DFT results

With r²SCAN, we obtain for Hf₃Zr₃AuSb₂ [P6̄2m, #189] a heat of formation of -0.6 eV atom⁻¹.